Relaxed structures from a DFT study of an ordered monolayer of the alkene C14H28 (Si-H* + R-CH=CH2 → Si-CH2CH2R*, R = dodecyl) on Si(110), with one H on each top Si atom

They can include metastable forms, forms that only their symmetry keeps from distorting, and reference structures, such as a clean host or a free molecule. Many lattices were held, and may come from another functional. Learned potentials proposed many of the starting structures, and made any amorphous part.

A slab (28 C, 64 H and 20 Si atoms), relaxed in rev-vdW-DF2 with the first 8 atoms held:
112
Lattice="7.6873 0 0 0 5.4358 0 0 0 48" pbc="T T F"
H 0 0.874 1
H 3.844 0.874 1
H 1.922 3.203 1
H 5.766 3.203 1
Si 0 0 2.214
Si 3.844 0 2.214
Si 1.922 4.077 2.214
Si 5.766 4.077 2.214
Si 0.004 1.358 4.137
Si 3.841 1.354 4.147
Si 5.763 2.722 4.135
Si 1.925 2.722 4.151
Si 3.829 0.012 6.09
Si 1.931 4.062 6.099
Si 5.759 4.09 6.052
Si 0.017 5.43 6.057
Si 5.767 2.678 7.928
Si 3.827 1.348 8.043
Si 0.026 1.374 7.961
Si 1.93 2.762 8.082
Si 5.764 4.046 9.802
Si 7.643 0.014 9.86
Si 1.882 4.129 10.05
Si 3.868 5.411 9.974
H 5.838 3.185 11.034
H 7.536 0.899 11.078
H 5.385 1.21 11.409
H 1.583 2.102 11.492
C 4.343 0.888 11.586
H 3.769 1.81 11.72
C 1.777 3.165 11.717
H 2.787 3.218 12.153
H 7.435 3.6 12.363
H 4.546 4.413 12.631
C 0.771 3.638 12.775
C 4.301 0.034 12.86
H 0.958 4.698 13.041
H 3.277 0.028 13.281
H 6.307 0.549 13.44
H 0.762 1.705 13.745
C 5.304 0.516 13.911
C 0.826 2.77 14.045
H 5.073 1.559 14.207
H 2.988 2.846 14.304
H 7.615 2.964 14.661
H 5.441 3.996 14.804
C 2.071 2.978 14.911
C 5.36 5.049 15.141
H 2.091 4.027 15.268
H 7.475 5.311 15.497
H 4.407 5.113 15.7
H 2.159 0.986 15.752
C 2.132 2.033 16.115
C 6.53 5.356 16.074
H 6.453 0.963 16.442
H 4.268 2.204 16.444
H 1.198 2.125 16.702
H 6.65 3.356 16.88
C 3.332 2.282 17.031
C 6.614 4.398 17.259
H 3.296 3.326 17.402
H 1.061 4.578 17.563
H 3.448 0.283 17.855
H 5.684 4.465 17.856
C 3.399 1.327 18.225
C 0.132 4.643 18.163
H 0.097 0.245 18.55
H 5.528 1.53 18.571
H 2.459 1.396 18.805
H 0.257 2.631 18.946
C 4.588 1.588 19.152
C 0.213 3.668 19.336
H 4.533 2.628 19.532
H 2.345 3.86 19.658
H 6.966 3.726 19.928
H 4.714 5.018 19.955
C 4.664 0.622 20.336
C 1.411 3.916 20.25
H 1.362 4.953 20.639
H 6.795 0.825 20.674
H 3.726 0.681 20.921
H 1.556 1.906 21.04
C 5.856 0.876 21.26
C 1.494 2.943 21.426
H 5.801 1.912 21.65
H 3.619 3.167 21.757
H 0.555 2.99 22.011
H 6.001 4.3 22.038
C 2.683 3.215 22.346
C 5.936 5.333 22.432
H 2.618 4.255 22.721
H 0.372 0.132 22.789
H 4.992 5.374 23.009
H 2.852 1.216 23.161
C 7.116 0.155 23.369
C 2.782 2.258 23.533
H 7.04 1.181 23.78
H 4.905 2.511 23.834
H 1.849 2.304 24.128
H 7.302 3.571 24.117
C 3.979 2.554 24.436
C 7.211 4.595 24.527
H 3.904 3.596 24.8
H 1.655 4.857 24.918
H 6.266 4.61 25.1
H 4.193 0.559 25.291
C 0.697 4.882 25.463
C 4.096 1.605 25.627
H 0.603 0.447 25.917
H 4.976 1.84 26.247
H 3.203 1.663 26.272
H 0.757 4.147 26.281

A slab (28 C, 64 H and 20 Si atoms), relaxed in rev-vdW-DF2 with the first 8 atoms held:
112
Lattice="-3.8437 5.4358 0 -3.8437 -5.4358 0 0 0 48" pbc="T T F"
H -3.844 -4.562 1
H -5.766 -2.233 1
H -1.922 -2.233 1
H -3.844 0.874 1
Si -5.766 -1.359 2.214
Si -1.922 -1.359 2.214
Si -3.844 0 2.214
Si 0 0 2.214
Si -3.841 -4.079 4.14
Si -5.763 -2.716 4.137
Si -3.841 1.357 4.14
Si -5.763 2.719 4.137
Si -5.761 -1.36 6.063
Si -1.918 -1.36 6.063
Si -7.683 0.001 6.069
Si -3.839 0.002 6.069
Si -3.841 -4.081 8.002
Si -3.841 1.355 8.003
Si -5.764 2.713 7.987
Si -1.92 2.713 7.987
Si -5.739 -1.315 9.869
Si -1.896 -1.315 9.869
Si -7.668 0.014 9.94
Si -3.825 0.015 9.941
H -5.714 -2.127 11.135
H -1.872 -2.127 11.135
H -3.299 -3.434 11.282
H -3.301 2.004 11.282
C -3.886 -4.34 11.51
C -3.887 1.098 11.512
H -4.926 1.453 11.618
H -1.08 1.452 11.617
H -6.282 -0.008 12.731
H -2.439 -0.003 12.735
C -7.243 0.526 12.851
C -3.401 0.53 12.854
H -4.114 -0.221 13.245
H -0.269 -0.225 13.242
H -2.519 -3.029 13.398
H -2.522 2.413 13.398
C -3.229 -3.755 13.844
C -3.231 1.687 13.845
H -4.187 -3.206 13.919
H -4.19 2.234 13.919
H -5.657 0.734 15.194
H -1.817 0.741 15.197
C -6.584 1.336 15.251
C -2.744 1.343 15.252
H -5.592 -2.195 15.494
H -1.746 -2.203 15.493
H -3.483 -4.733 15.775
H -3.487 0.711 15.777
C -2.485 -2.817 16.046
C -2.488 2.627 16.047
H -3.412 -2.212 16.054
H -3.414 3.232 16.057
H -4.929 -3.613 17.494
H -4.926 1.817 17.493
C -5.841 2.438 17.482
C -2 2.444 17.483
H -4.81 -1.095 17.563
H -0.966 -1.1 17.559
H -2.75 -3.56 18.069
H -6.479 -1.024 18.118
H -2.635 -1.03 18.114
H -2.753 1.882 18.07
C -1.72 -1.651 18.155
C -5.565 -1.647 18.158
C -5.087 -1.744 19.606
C -1.242 -1.747 19.603
H -4.029 0.142 19.614
H -0.187 0.141 19.612
H -4.18 -2.376 19.656
H -4.176 3.06 19.653
H -5.85 -2.269 20.214
H -2.003 -2.274 20.211
C -4.797 -0.375 20.224
C -0.954 -0.378 20.221
H -5.702 0.257 20.154
H -1.86 0.254 20.152
H -3.241 -4.008 21.648
H -3.245 1.435 21.646
C -4.331 -0.434 21.678
C -0.489 -0.438 21.676
H -3.435 -1.079 21.754
H -3.438 4.351 21.75
H -4.913 -3.851 22.178
H -4.918 1.588 22.177
C -4.02 -4.498 22.264
H -5.107 -0.93 22.293
H -1.265 -0.933 22.29
C -4.022 0.944 22.264
H -2.455 2.765 23.643
C -3.561 -4.534 23.722
H -2.451 -2.684 23.655
C -3.562 0.914 23.721
H -6.514 0.25 23.811
H -2.671 0.264 23.814
H -4.12 -2.495 24.187
H -4.123 2.955 24.174
C -3.234 -3.149 24.284
H -4.342 0.439 24.347
H -0.498 0.425 24.345
C -3.237 2.303 24.275
C -2.774 -3.178 25.74
C -2.777 2.285 25.732
H -5.751 1.591 25.868
H -1.909 1.621 25.864
H -2.483 -2.176 26.095
H -2.486 3.29 26.078
H -3.572 -3.547 26.403
H -3.574 1.921 26.398

A slab (8 H and 20 Si atoms), relaxed in rev-vdW-DF2 with the first 8 atoms held:
28
Lattice="-3.8437 5.4358 0 -3.8437 -5.4358 0 0 0 48" pbc="T T F"
H -3.844 -4.562 1
H -5.765 -2.233 1
H -1.922 -2.233 1
H -3.844 0.874 1
Si -5.765 -1.359 2.214
Si -1.922 -1.359 2.214
Si -3.844 0 2.214
Si 0 0 2.214
Si -3.846 -4.08 4.139
Si -1.925 -2.716 4.139
Si -3.846 1.357 4.139
Si -1.925 2.719 4.139
Si -5.764 -1.363 6.069
Si -1.921 -1.36 6.068
Si -7.685 0.001 6.067
Si -3.844 0.004 6.069
Si -3.846 -4.081 7.997
Si -5.765 -2.715 7.998
Si -1.924 -2.715 7.997
Si -3.845 1.359 7.997
Si -5.764 -1.352 9.921
Si -1.925 -1.353 9.919
Si -3.844 -0.003 9.919
Si -3.846 5.426 9.92
H -3.842 -4.558 11.138
H -5.766 -2.242 11.135
H -1.926 -2.24 11.137
H -3.843 0.882 11.137

A slab (28 C, 64 H and 20 Si atoms), relaxed in rev-vdW-DF2 with the first 8 atoms held:
112
Lattice="7.6873 0 0 0 5.4358 0 0 0 48" pbc="T T F"
H 0 0.874 1
H 3.844 0.874 1
H 1.922 3.203 1
H 5.766 3.203 1
Si 0 0 2.214
Si 3.844 0 2.214
Si 1.922 4.077 2.214
Si 5.766 4.077 2.214
Si 7.683 1.357 4.137
Si 1.926 2.718 4.132
Si 5.761 2.722 4.146
Si 3.848 1.352 4.154
Si 1.935 4.089 6.041
Si 3.859 0.013 6.105
Si 5.755 4.059 6.09
Si 7.675 5.423 6.055
Si 1.93 2.69 7.919
Si 7.68 1.375 7.95
Si 3.85 1.341 8.075
Si 5.761 2.74 8.055
Si 0.044 0.014 9.846
Si 1.9 4.025 9.816
Si 5.798 4.129 9.982
Si 3.803 5.385 10.011
H 1.784 3.103 11.005
H 0.188 0.873 11.079
H 6.386 2.178 11.408
C 5.945 3.165 11.63
H 3.1 1.66 11.742
C 3.663 0.713 11.773
H 4.922 2.974 11.988
H 4.69 0.957 12.086
H 0.1 4.01 12.427
H 3.31 4.136 12.549
C 6.751 3.818 12.76
H 1.951 5.234 12.766
C 3.056 5.18 12.806
H 6.324 4.803 13.023
H 7.24 1.938 13.675
C 6.797 2.904 13.991
C 3.54 0.005 14.236
H 4.644 0.078 14.227
H 3.099 2.138 14.281
H 5.761 2.674 14.313
H 0.898 3.791 14.837
C 2.965 1.243 14.921
H 3.305 4.559 14.861
H 1.871 1.116 15.046
C 7.589 3.451 15.182
H 6.797 0.044 15.329
H 0.097 2.62 15.885
C 6.902 4.576 15.961
H 4.695 1.736 16.118
H 5.87 4.261 16.216
C 3.63 1.478 16.282
H 2.871 3.49 16.562
H 3.643 0.524 16.846
H 0.981 5.291 16.995
C 2.976 2.555 17.144
C 7.65 4.933 17.247
H 1.944 2.245 17.399
H 6.821 1.48 17.554
H 0.112 4.009 17.841
C 6.948 0.537 18.121
H 4.777 3.181 18.165
H 5.922 0.187 18.354
C 3.753 2.849 18.427
H 2.953 4.837 18.731
H 3.881 1.911 19.004
H 1.04 1.15 19.193
C 3.09 3.904 19.312
C 0.008 0.821 19.425
H 2.07 3.569 19.583
H 6.919 2.818 19.748
H 0.118 5.312 19.994
C 7.021 1.868 20.311
H 4.9 4.548 20.309
H 5.986 1.545 20.54
C 3.88 4.212 20.583
H 3.083 0.765 20.901
H 4.02 3.277 21.162
H 1.122 2.447 21.389
C 3.224 5.264 21.477
C 0.085 2.13 21.618
H 2.205 4.928 21.754
H 7.026 4.134 21.944
H 0.181 1.18 22.18
H 5.046 0.452 22.461
C 7.106 3.181 22.504
C 4.026 0.124 22.744
H 6.063 2.873 22.718
H 3.265 2.122 23.08
H 4.163 4.621 23.314
C 3.388 1.178 23.647
H 1.201 3.723 23.612
C 0.153 3.43 23.822
H 2.362 0.859 23.92
H 7.106 0.007 24.102
H 0.214 2.484 24.395
H 5.217 1.76 24.646
C 7.176 4.504 24.685
C 4.189 1.457 24.921
H 6.133 4.205 24.896
H 3.455 3.485 25.254
H 4.295 0.519 25.498
C 3.553 2.532 25.801
H 1.261 5.092 25.819
C 0.221 4.769 25.999
H 2.541 2.235 26.122
H 7.409 0.12 26.588
H 0.262 3.859 26.621
H 4.15 2.725 26.706

A slab (8 H and 20 Si atoms), relaxed in rev-vdW-DF2 with the first 8 atoms held:
28
Lattice="7.6873 0 0 0 5.4358 0 0 0 48" pbc="T T F"
H 0 0.874 1
H 3.844 0.874 1
H 1.922 3.203 1
H 5.766 3.203 1
Si 0 0 2.214
Si 3.844 0 2.214
Si 1.922 4.077 2.214
Si 5.766 4.077 2.214
Si 0 1.355 4.142
Si 3.844 1.356 4.141
Si 1.922 2.72 4.141
Si 5.766 2.722 4.142
Si 0.001 0.002 6.073
Si 3.842 0.004 6.073
Si 1.922 4.072 6.073
Si 5.764 4.075 6.073
Si 0.001 1.355 8.004
Si 3.842 1.354 8.006
Si 1.922 2.723 8.008
Si 5.765 2.72 8.003
Si 1.921 4.084 9.936
Si 5.767 4.076 9.931
Si 3.847 5.429 9.934
Si 7.684 5.433 9.932
H 3.853 0.886 11.148
H 7.678 0.889 11.146
H 1.918 3.19 11.149
H 5.768 3.185 11.146

A slab (28 C, 68 H and 30 Si atoms), relaxed in rev-vdW-DF2 with the first 12 atoms held:
126
Lattice="-7.6873 5.4358 0 -3.8437 -5.4358 0 0 0 48" pbc="T T F"
H -3.844 -4.562 1
H -5.766 -2.233 1
H -1.922 -2.233 1
H -7.687 0.874 1
H -3.844 0.874 1
H -5.766 3.203 1
Si -5.766 -1.359 2.214
Si -1.922 -1.359 2.214
Si -7.687 0 2.214
Si -3.844 0 2.214
Si 0 0 2.214
Si -5.766 4.077 2.214
Si -3.844 -4.081 4.141
Si -5.764 -2.717 4.142
Si -1.925 -2.716 4.134
Si -7.689 1.358 4.134
Si -5.766 2.716 4.132
Si -3.843 1.353 4.155
Si -5.764 -1.361 6.071
Si -1.924 -1.356 6.055
Si -7.688 -0.007 6.052
Si -3.842 0.006 6.103
Si -0.003 0.003 6.072
Si -5.767 4.07 6.054
Si -3.853 -4.07 8
Si -5.773 -2.703 8.01
Si -7.693 1.354 7.968
Si -9.611 2.709 7.964
Si -5.762 2.698 7.966
Si -3.836 1.346 8.064
Si -5.791 4.088 9.846
Si -3.846 -5.425 9.921
Si -1.898 -1.357 9.862
Si -5.767 -1.303 9.912
Si -7.722 0.005 9.89
Si -3.814 -0.007 10.022
H -5.814 -2.158 11.15
H -1.817 -2.209 11.107
H -7.809 0.901 11.102
H -5.801 3.215 11.07
H -3.083 -3.635 11.442
C -3.84 -4.429 11.544
H -4.813 -3.912 11.62
H -3.325 1.882 11.592
C -3.724 0.865 11.739
H -5.803 1.429 11.897
H -2.962 0.314 12.326
C -5.044 0.92 12.513
H -5.428 -0.105 12.678
H -10.208 -0.129 12.844
C -11.267 0.193 12.82
H -8.025 4.698 12.82
H -8.49 -1.84 12.968
H -3.279 -2.495 13.353
H -7.06 -2.494 13.781
C -4.964 1.637 13.868
C -4.319 3.028 13.861
C -3.909 -4.442 14.086
H -4.992 -4.207 14.084
C -3.126 -3.137 14.242
H -5.996 1.735 14.25
H -9.726 2.081 14.277
H -7.984 0.328 14.352
H -4.433 1.001 14.599
H -2.834 -0.446 14.763
H -3.737 -5.076 14.977
C -8.531 -1.622 15.12
H -5.783 3.981 15.123
H -6.724 -0.449 15.321
C -7.818 -0.281 15.264
H -4.625 -2.123 15.416
C -3.543 -2.354 15.486
C -2.766 -1.055 15.686
H -1.69 -1.281 15.817
H -7.677 2.462 15.808
H -8.323 -2.241 16.015
H -2.615 1.695 16.157
H -3.431 -2.993 16.385
H -9.371 0.688 16.416
C -8.283 0.5 16.496
H -4.352 -0.037 16.749
C -7.556 1.826 16.708
H -6.467 1.64 16.798
C -3.269 -0.239 16.876
C -2.532 1.084 17.077
H -1.45 0.889 17.209
H -7.396 4.547 17.256
H -8.155 -0.133 17.396
H -6.256 -1.603 17.564
H -3.188 -0.848 17.798
H -9.126 2.794 17.839
C -8.041 2.595 17.937
H -4.135 2.082 18.135
C -7.302 3.913 18.161
C -3.051 1.888 18.268
H -6.217 3.713 18.271
C -6.164 -2.222 18.478
H -5.081 -2.417 18.6
H -3.309 -4.228 18.7
H -7.934 1.957 18.835
H -6.02 0.514 19.001
H -2.97 1.275 19.187
H -1.199 -0.542 19.257
C -7.804 4.692 19.376
H -7.76 -1.233 19.556
C -10.912 0.575 19.607
C -6.677 -1.434 19.682
H -9.83 0.376 19.734
C -5.942 -0.114 19.91
H -4.862 -0.315 20.044
H -3.112 -2.107 20.137
H -7.713 4.06 20.28
H -5.739 2.623 20.467
H -6.592 -2.059 20.593
H -4.828 -3.9 20.691
C -3.744 -4.082 20.816
C -3.019 -2.753 21.027
H -7.537 0.888 20.972
C -6.461 0.669 21.116
H -9.629 2.524 21.204
C -5.694 1.969 21.353
H -4.629 1.766 21.557
H -3.644 -4.71 21.722
H -3.423 -2.198 21.888
H -6.4 0.03 22.016
H -6.098 2.534 22.209

A slab (12 H and 30 Si atoms), relaxed in rev-vdW-DF2 with the first 12 atoms held:
42
Lattice="-7.6873 5.4358 0 -3.8437 -5.4358 0 0 0 48" pbc="T T F"
H -3.844 -4.562 1
H -5.765 -2.233 1
H -1.922 -2.233 1
H -7.687 0.874 1
H -3.844 0.874 1
H -5.765 3.203 1
Si -5.765 -1.359 2.214
Si -1.922 -1.359 2.214
Si -7.687 0 2.214
Si -3.844 0 2.214
Si 0 0 2.214
Si -5.765 4.077 2.214
Si -3.846 -4.08 4.14
Si -5.768 -2.715 4.14
Si -1.924 -2.717 4.14
Si -7.688 1.356 4.138
Si -3.845 1.355 4.14
Si -5.767 2.72 4.14
Si -3.842 -5.434 6.068
Si -5.767 -1.363 6.07
Si -1.923 -1.361 6.068
Si -7.687 0.002 6.068
Si -3.845 0.002 6.068
Si -5.765 4.073 6.069
Si -3.845 -4.08 7.997
Si -5.766 -2.716 7.999
Si -1.923 -2.715 7.996
Si -7.689 1.355 7.997
Si -3.845 1.355 7.999
Si -5.767 2.72 8.001
Si -9.607 -1.353 9.925
Si -5.767 -1.354 9.922
Si -1.921 -1.355 9.92
Si -7.687 -0.004 9.921
Si -3.844 -0.008 9.923
Si -7.688 5.428 9.92
H -3.843 -4.56 11.14
H -5.765 -2.245 11.137
H -1.924 -2.242 11.137
H -7.689 0.883 11.136
H -3.846 0.882 11.138
H -5.762 3.194 11.141

A slab (28 C, 68 H and 30 Si atoms), relaxed in rev-vdW-DF2 with the first 12 atoms held:
126
Lattice="11.531 0 0 0 5.4358 0 0 0 48" pbc="T T F"
H 0 0.874 1
H 3.844 0.874 1
H 7.687 0.874 1
H 1.922 3.203 1
H 5.766 3.203 1
H 9.609 3.203 1
Si 0 0 2.214
Si 3.844 0 2.214
Si 7.687 0 2.214
Si 1.922 4.077 2.214
Si 5.766 4.077 2.214
Si 9.609 4.077 2.214
Si 3.841 1.361 4.131
Si 7.692 1.356 4.144
Si 11.526 1.351 4.149
Si 1.914 2.718 4.138
Si 5.768 2.718 4.135
Si 9.612 2.723 4.142
Si 3.836 5.431 6.046
Si 11.527 0.01 6.096
Si 1.91 4.079 6.06
Si 5.77 4.08 6.055
Si 9.612 4.068 6.078
Si 7.694 5.435 6.075
Si 3.831 1.376 7.946
Si 7.682 1.332 8.021
Si 0.005 1.36 8.046
Si 1.915 2.746 7.999
Si 5.766 2.699 7.958
Si 9.601 2.703 8.004
Si 3.878 0.03 9.856
Si 1.951 4.129 9.915
Si 5.75 4.065 9.858
Si 9.623 4.095 9.897
Si 0.004 0.021 10.003
Si 7.669 5.408 9.959
H 3.961 0.933 11.061
H 2.053 3.231 11.125
H 5.63 3.227 11.105
H 9.646 3.236 11.137
C 7.509 0.967 11.579
H 6.511 1.443 11.565
H 8.239 1.793 11.566
H 0.368 1.924 11.624
C 11.397 0.943 11.683
H 10.326 1.16 11.825
H 2.383 0.973 12.432
H 0.506 4.481 12.588
H 6.896 4.747 12.844
C 0.438 0.115 12.859
C 7.648 0.123 12.853
H 8.636 5.056 12.869
C 1.811 0.634 13.314
H 8.681 2.66 13.498
H 11.274 0.152 13.718
H 3.36 3.029 13.711
H 2.403 5.254 13.765
H 0.964 2.529 13.95
C 7.488 0.957 14.132
H 6.519 1.496 14.092
C 1.696 1.782 14.319
H 9.588 1.411 14.359
C 8.624 1.957 14.35
C 3.02 2.488 14.618
H 3.804 1.735 14.832
H 7.429 0.279 15.004
H 9.693 4.43 14.959
H 4.437 4.851 15.129
H 1.271 1.386 15.263
C 8.499 2.765 15.641
H 7.54 3.32 15.635
H 2.061 4.145 15.631
H 10.614 3.192 15.815
C 2.916 3.459 15.796
C 9.655 3.747 15.83
C 4.18 4.283 16.045
H 5.034 3.602 16.229
H 10.739 0.806 16.409
H 8.449 2.078 16.508
H 5.527 1.25 16.59
H 2.666 2.89 16.713
H 3.172 0.483 17.041
C 9.566 4.568 17.115
H 8.605 5.12 17.131
H 0.15 5.004 17.248
C 4.036 5.248 17.224
C 10.72 0.121 17.278
C 5.283 0.656 17.492
H 6.15 5.422 17.658
H 0.311 2.603 17.85
H 9.537 3.886 17.986
H 6.611 3.042 18.057
H 3.782 4.673 18.136
H 4.263 2.259 18.531
C 10.651 0.944 18.565
H 9.699 1.51 18.589
H 1.243 1.348 18.673
C 5.135 1.594 18.692
C 0.292 1.914 18.718
C 6.376 2.446 18.959
H 7.249 1.782 19.119
H 1.426 4.392 19.271
H 10.621 0.262 19.437
H 7.688 4.836 19.506
H 4.898 0.998 19.594
C 0.251 2.731 20.008
H 5.358 4.047 19.998
H 2.374 3.143 20.087
H 10.829 3.294 20.056
C 1.421 3.706 20.141
C 6.23 3.383 20.158
C 7.473 4.238 20.41
H 8.348 3.574 20.548
H 2.604 0.744 20.685
H 0.243 2.046 20.878
H 6 2.791 21.065
C 1.393 4.526 21.43
C 2.575 0.053 21.544
H 6.466 0.398 21.503
H 0.443 5.09 21.481
H 3.53 4.939 21.559
C 7.335 5.165 21.617
H 8.229 0.362 21.747
H 1.386 3.839 22.297
H 2.523 0.661 22.461
H 7.191 4.589 22.545

A slab (28 C, 68 H and 30 Si atoms), relaxed in rev-vdW-DF2 with the first 12 atoms held:
126
Lattice="-7.6873 5.4358 0 -3.8437 -5.4358 0 0 0 48" pbc="T T F"
H -3.844 -4.562 1
H -5.766 -2.233 1
H -1.922 -2.233 1
H -7.687 0.874 1
H -3.844 0.874 1
H -5.766 3.203 1
Si -5.766 -1.359 2.214
Si -1.922 -1.359 2.214
Si -7.687 0 2.214
Si -3.844 0 2.214
Si 0 0 2.214
Si -5.766 4.077 2.214
Si -3.842 -4.078 4.139
Si -5.765 -2.716 4.141
Si -1.921 -2.714 4.138
Si -7.689 1.356 4.138
Si -3.844 1.355 4.147
Si -5.767 2.717 4.135
Si -3.841 -5.427 6.071
Si -5.768 -1.361 6.069
Si -1.918 -1.353 6.061
Si -7.693 -0.005 6.062
Si -3.842 0 6.081
Si -5.769 4.068 6.062
Si -3.841 -4.06 7.996
Si -5.773 -2.711 8.001
Si -1.918 -2.706 7.985
Si -3.836 1.337 8.028
Si -7.699 1.353 7.985
Si -5.761 2.693 7.977
Si -3.833 -5.407 9.919
Si -5.777 -1.319 9.905
Si -1.901 -1.321 9.885
Si -7.725 -0.008 9.906
Si -5.801 4.07 9.872
Si -3.841 0.005 9.987
H -5.82 -2.18 11.138
H -1.799 -2.163 11.131
H -7.762 0.889 11.123
H -5.845 3.193 11.099
H -2.898 -3.67 11.388
H -4 2.077 11.364
C -3.724 -4.387 11.523
H -4.639 -3.774 11.613
C -3.8 1.023 11.613
H -2.758 0.989 11.984
H -5.794 0.738 12.44
C -4.742 0.554 12.732
H -10.166 -0.195 12.795
C -11.186 0.235 12.804
H -8.037 4.808 12.845
H -4.647 -0.54 12.874
H -8.016 -2.206 13.204
H -2.876 -2.467 13.344
H -5.718 3.005 14.041
C -3.691 -4.354 14.066
H -4.739 -3.992 14.09
C -4.437 1.246 14.066
C -4.637 2.763 14.094
C -2.759 -3.149 14.208
H -9.39 1.949 14.193
H -3.383 1.034 14.325
H -7.642 -0.052 14.558
H -2.168 -0.511 14.86
H -5.046 0.786 14.868
H -3.575 -5 14.955
H -6.776 -2.295 15.35
C -7.858 -2.057 15.347
C -3.046 -2.377 15.496
H -4.1 -2.031 15.475
C -8.024 -0.545 15.475
H -9.1 -0.29 15.535
C -2.137 -1.176 15.741
H -1.086 -1.514 15.827
H -7.103 2.042 15.976
H -4.431 2.887 16.249
H -5.607 -3.898 16.416
H -2.98 -3.068 16.36
H -6.217 -0.239 16.618
C -7.295 0.01 16.698
H -3.596 -0.095 16.915
C -7.448 1.516 16.889
C -2.532 -0.397 16.997
H -8.522 1.764 16.996
H -4.46 -4.877 17.332
C -1.684 0.844 17.272
H -6.507 4.087 17.409
H -7.655 -0.513 17.607
H -2.485 -1.075 17.872
H -5.233 -1.895 17.976
H -5.607 1.801 17.987
C -6.682 2.043 18.101
C -6.841 3.546 18.318
H -7.915 3.787 18.438
H -3.158 1.842 18.504
C -5.927 -3.86 18.553
H -4.029 -2.858 18.837
C -5.105 -2.599 18.82
H -9.79 0.68 18.845
H -7.018 1.504 19.008
H -8.834 -1.604 19.398
H -1.986 0.885 19.414
C -6.066 4.065 19.529
H -4.8 0.079 19.565
C -10.076 0.129 19.764
H -11.147 0.357 19.935
C -5.477 -1.899 20.126
H -6.555 -1.644 20.113
H -9.14 2.723 20.269
H -3.586 -0.885 20.409
C -4.664 -0.634 20.4
H -6.389 3.513 20.434
H -8.186 0.417 20.763
C -9.252 0.651 20.941
H -5.348 -2.606 20.969
H -4.283 2.033 21.196
C -9.419 2.152 21.171
H -2.779 -3.034 21.41
C -5.031 0.051 21.717
H -6.101 0.33 21.696
H -9.534 0.098 21.857
C -4.182 1.289 22.002
H -8.79 2.511 22.002
H -3.114 1.026 22.076
H -4.926 -0.675 22.545
H -4.474 1.775 22.947
